Simulation summary

YbPd$_{2}$Si (space group #62), (010) face, thickness t = 10.3 Å | DFT-r2SCAN | E$_{surf}$: 1.49 J/m2
Sc$_{6}$ZnBi$_{2}$ (space group #189), (10-10) face, thickness t = 6.7 Å | r2SCAN+D3(BJ)-ATM+SOC (remark: doubtful: it includes the strain energy of another functional's geometry) | E$_{surf}$: 1.16 J/m2
Mg4Sc5Al (space group P4/mmm), (110) surface, 7.4 Å film | HISS (remark: doubtful: it includes the strain energy of another functional's geometry) | E$_{surf}$: 1.26 J/m2
dibarium silicide (space group #62), (010) face, thickness t = 7.9 Å | SevenNet-0+D3(BJ) (machine-learned potential) | E$_{surf}$: 0.47 J/m2